DFT results

Cd2La4O4P3SbZn2 (Fmm2) by PBEsol → density ρ 6.438 g cm⁻³, average distance from each atom to its closest neighbor 2.486 Å, lattice constant a 8.238 Å, b-axis length 8.239 Å, lattice parameter c 18.09 Å, average distance from Sb to its 4 nearest neighbors 2.770 Å
CoNiZnZr (I-4m2) by r2SCAN → density ρ 8.357 g cm⁻³, average distance from each atom to its closest neighbor 2.608 Å, average distance from Zr to its 12 nearest neighbors 2.721 Å
SnSi3O8 (Immm) by PBEsol → density ρ 5.122 g cm⁻³, average distance from each atom to its closest neighbor 1.804 Å, lattice constant a 5.661 Å, b-axis length 6.058 Å, lattice parameter c 6.257 Å, average distance from Si to its 6 nearest neighbors 1.819 Å
B6C3LaPu2 (R-3m) by PBEsol (remark: not the ground state) → density ρ 8.828 g cm⁻³, average distance from each atom to its closest neighbor 1.750 Å, lattice constant a 6.562 Å, lattice parameter c 11.02 Å, average distance from Pu to its 6 nearest neighbors 2.610 Å, average distance from La to its 6 nearest neighbors 2.638 Å
ordered MnFe2Mg0.5Zn0.5N (I4/mmm) by r2SCAN → density ρ 6.384 g cm⁻³, average distance from each atom to its closest neighbor 2.083 Å, lattice constant a 5.372 Å, lattice parameter c 8.129 Å, average distance from Zn to its 12 nearest neighbors 2.750 Å, average distance from Mg to its 12 nearest neighbors 2.750 Å
ordered Si1.5Ge0.5C (Cmc2_1) by r2SCAN → density ρ 3.795 g cm⁻³, average distance from each atom to its closest neighbor 1.990 Å, lattice constant a 10.04 Å, b-axis length 5.773 Å, lattice parameter c 5.464 Å, average distance from C to its 4 nearest neighbors 1.935 Å
ordered BaCaSnAs0.5P1.5 (Cm) by HSE06 → density ρ 4.358 g cm⁻³, average distance from each atom to its closest neighbor 2.818 Å, lattice constant a 17.56 Å, b-axis length 4.032 Å, lattice parameter c 8.179 Å, lattice angle β of the conventional cell 90.03 deg
ordered PbSnSe0.5Te0.75S0.75 (C2/m) by r2SCAN → density ρ 6.881 g cm⁻³, average distance from each atom to its closest neighbor 3.032 Å, lattice constant a 15.10 Å, b-axis length 8.710 Å, lattice parameter c 8.698 Å, lattice angle β of the conventional cell 125.1 deg
Al4Co3Mn8Ni (P-43m) by PBEsol (remark: doubtful) → density ρ 7.181 g cm⁻³, average distance from each atom to its closest neighbor 2.443 Å, lattice constant a 5.657 Å, average distance from Co to its 8 nearest neighbors 2.446 Å, average distance from Ni to its 8 nearest neighbors 2.460 Å
Cu3Ta3Ti (P-6m2) by r2SCAN → density ρ 12.34 g cm⁻³, average distance from each atom to its closest neighbor 2.554 Å, lattice constant a 4.903 Å, lattice parameter c 5.051 Å, average distance from Ta to its 14 nearest neighbors 2.897 Å, average distance from Ti to its 14 nearest neighbors 2.949 Å
Cd8O2S5Se (Pm) by HSE06 → density ρ 5.210 g cm⁻³, average distance from each atom to its closest neighbor 2.347 Å, lattice constant a 6.562 Å, b-axis length 8.100 Å, lattice parameter c 7.020 Å, lattice angle β of the conventional cell 90.04 deg
AlCuGaTi6 (P-6) by r2SCAN → density ρ 5.096 g cm⁻³, average distance from each atom to its closest neighbor 2.628 Å, lattice constant a 7.350 Å, lattice parameter c 3.116 Å, average distance from Ga to its 9 nearest neighbors 2.726 Å, average distance from Al to its 9 nearest neighbors 2.752 Å
AgGa3PdRhY3 (P-6) by r2SCAN → density ρ 7.380 g cm⁻³, average distance from each atom to its closest neighbor 2.762 Å, lattice constant a 7.351 Å, lattice parameter c 3.813 Å, average distance from Pd to its 9 nearest neighbors 2.871 Å, average distance from Ag to its 9 nearest neighbors 2.935 Å
FeMn2Ni3Pd2 (P2/m) by r2SCAN (remark: not the ground state) → density ρ 8.876 g cm⁻³, average distance from each atom to its closest neighbor 2.575 Å, lattice constant a 4.397 Å, b-axis length 2.768 Å, lattice parameter c 8.774 Å, lattice angle β of the conventional cell 103.7 deg
NbPtS2Te2 (P1) by r2SCAN+D3(BJ) → density ρ 7.385 g cm⁻³, average distance from each atom to its closest neighbor 2.489 Å, average distance from Te to its 3 nearest neighbors 2.789 Å
NiRu3Co4Si3Ge (Pm) by r2SCAN → density ρ 9.042 g cm⁻³, average distance from each atom to its closest neighbor 2.332 Å, lattice constant a 5.005 Å, b-axis length 4.011 Å, lattice parameter c 6.907 Å, lattice angle β of the conventional cell 92.22 deg
Ag3Au3Ga8Sr2 (Immm) by PBEsol → density ρ 8.386 g cm⁻³, average distance from each atom to its closest neighbor 2.714 Å, lattice constant a 6.150 Å, b-axis length 6.167 Å, lattice parameter c 17.20 Å, average distance from Ag to its 5 nearest neighbors 2.644 Å
AuCu3LiZr (R3m) by r2SCAN → density ρ 8.972 g cm⁻³, average distance from each atom to its closest neighbor 2.623 Å, lattice constant a 4.941 Å, lattice parameter c 12.76 Å, average distance from Cu to its 6 nearest neighbors 2.500 Å, average distance from Au to its 6 nearest neighbors 2.560 Å
Al3As2Ga3NP3 (Pm) by r2SCAN → density ρ 3.930 g cm⁻³, average distance from each atom to its closest neighbor 2.241 Å, lattice constant a 6.577 Å, b-axis length 3.779 Å, lattice parameter c 9.297 Å, lattice angle β of the conventional cell 90.32 deg
ordered Y2Si2.5Ge0.5 (C2/m) by r2SCAN → density ρ 4.656 g cm⁻³, average distance from each atom to its closest neighbor 2.686 Å, lattice constant a 7.243 Å, b-axis length 8.447 Å, lattice parameter c 7.235 Å, lattice angle β of the conventional cell 113.6 deg
BaNb2O8Pb2 (R3m) by HSE06 → density ρ 6.402 g cm⁻³, average distance from each atom to its closest neighbor 1.962 Å, lattice constant a 6.068 Å, lattice parameter c 21.12 Å, average distance from Ba to its 4 nearest neighbors 2.704 Å, average distance from Pb to its 4 nearest neighbors 2.541 Å
Be3GeLi6Si2 (Imm2) by PBEsol → density ρ 2.289 g cm⁻³, average distance from each atom to its closest neighbor 2.479 Å, lattice constant a 4.073 Å, b-axis length 12.22 Å, lattice parameter c 5.758 Å, average distance from Si to its 8 nearest neighbors 2.486 Å
La2N8Na4ReTc (C2) by PBEsol → density ρ 4.595 g cm⁻³, average distance from each atom to its closest neighbor 2.043 Å, lattice constant a 7.598 Å, b-axis length 9.588 Å, lattice parameter c 7.600 Å, lattice angle β of the conventional cell 90.00 deg
CoFe3Ge3Ni2 (Amm2) by r2SCAN → density ρ 8.304 g cm⁻³, average distance from each atom to its closest neighbor 2.372 Å, lattice constant a 3.516 Å, b-axis length 10.57 Å, lattice parameter c 6.043 Å, average distance from Co to its 4 nearest neighbors 2.313 Å
Ni3Ti (P6_3/mmc) by PBEsol → density ρ 8.260 g cm⁻³, average distance from each atom to its closest neighbor 2.463 Å, lattice constant a 5.031 Å, lattice parameter c 4.107 Å, average distance from Ti to its 12 nearest neighbors 2.527 Å, average distance from Ni to its 12 nearest neighbors 2.512 Å
tin (P4_32_12) by HSE06 → density ρ 6.424 g cm⁻³; vs lab value: Sn (phase not stated): density = 7.3 g/cm³ (293 K, higher of two allotrope values)
ordered BaSi0.5Ge0.5Te3 (P1) by PBEsol → density ρ 5.372 g cm⁻³, average distance from each atom to its closest neighbor 2.724 Å, lattice constant a 5.673 Å, b-axis length 7.802 Å, lattice parameter c 8.091 Å, average distance from Si to its 4 nearest neighbors 2.527 Å
Ca6HfO8 (Fm-3m) by r2SCAN → density ρ 4.174 g cm⁻³, average distance from each atom to its closest neighbor 2.250 Å, lattice constant a 9.547 Å, average distance from Ca to its 6 nearest neighbors 2.399 Å
ordered Cu2Zn0.5Cd0.5SnS4 (C2) by HSE06 → density ρ 4.606 g cm⁻³, average distance from each atom to its closest neighbor 2.357 Å, lattice constant a 7.771 Å, b-axis length 11.04 Å, lattice parameter c 7.779 Å, lattice angle β of the conventional cell 90.01 deg
ordered Li2Zr0.5Ti0.5O3 (C2) by r2SCAN → density ρ 3.912 g cm⁻³, average distance from each atom to its closest neighbor 2.010 Å, lattice constant a 5.232 Å, b-axis length 8.822 Å, lattice parameter c 5.202 Å, lattice angle β of the conventional cell 111.7 deg
FeO3Sc (Pnma) by r2SCAN → density ρ 4.777 g cm⁻³, average distance from each atom to its closest neighbor 2.007 Å, lattice constant a 5.392 Å, b-axis length 7.582 Å, lattice parameter c 5.061 Å, average distance from Fe to its 6 nearest neighbors 2.015 Å
Ag3Mg4Rh (P4/mmm) by r2SCAN → density ρ 6.348 g cm⁻³, average distance from each atom to its closest neighbor 2.791 Å, average distance from Mg to its 14 nearest neighbors 3.000 Å